Simulation summary

According to PBEsol ΔSCF on r2SCAN+rVV10 geometries, an O atom (in C10H14IrO4; bonded to C and Ir; one of 4 alike) of the adsorbed product of the step Si-H* + Ir(acac)3 → Si-Ir(acac)2* + Hacac on H-terminated Si(100)-(2×1) (one H per dimer atom) (coverage = 0.85/nm2) (remark: its lab check passed, but had no case like this; the product may have lower forms; less sure, as electrons probably drifted into a level that the hole pulls down) has a core-level O 1s binding energy (from the vacuum level of the adsorbate-free surface, calibrated to one measured line) of 536.93 eV.
According to r2SCAN ΔSCF on r2SCAN+rVV10 geometries, an O atom (in C3H9HfO3; bonded to C and Hf; accepting an H bond from O; one of 3 alike) of the adsorbed product of the step O-H* + Hf(OMe)4 → O-Hf(OMe)3* + MeOH on hydroxylated α-Al₂O₃(0001) surface with 15.3 bridging OH groups per nm² (coverage = 0.73/nm2) (remark: its lab check passed, but had no case like this; the product may have lower forms) has a core-level O 1s binding energy (from the vacuum level of the adsorbate-free surface, calibrated to one measured line) of 535.08 eV, a core-level O 1s binding-energy shift (relative to the substrate's own line) of 0.84 eV, an initial-state part of the O 1s shift (relative to the substrate's own line) of 0.61 eV and a final-state (screening) part of the O 1s shift (relative to the substrate's own line) of 0.23 eV.
According to HSE06 ΔSCF on r2SCAN+rVV10 geometries, a surface O atom (bonded to H and Ga, and to W of the adsorbate; donating an H bond to O; 1.4 Å below the adsorbate-free surface's top heavy atom) beside the adsorbed product of the step O-H* + WF6 → O-WF5* + HF on amorphous InGaZnO₄ bearing 6.9 OH groups per square nanometer (coverage = 0.86/nm2) (remark: its lab check passed, but had no case like this; one small patch, and a learned potential made the glass; the surface is metastable, as it has a lower form; the product may have lower forms) has a core-level O 1s binding energy (from the vacuum level of the adsorbate-free surface, calibrated to one measured line) of 537.24 eV and a core-level O 1s binding-energy shift (relative to the substrate's own line) of 2.71 eV.
According to PBEsol ΔSCF on r2SCAN+rVV10 geometries, an O atom (bonded to Mo, and to 2 W of the surface) of intact adsorbed MoO2Cl2 on W(110) (clean surface) (coverage = 0.88/nm2) (remark: its lab check passed, but had no case like this; partly dissociated, with a bond stretched by over 18%; at best metastable, as a reacted form is lower) has a core-level O 1s binding energy (from the Fermi level, calibrated to one measured line) of 530.51 eV.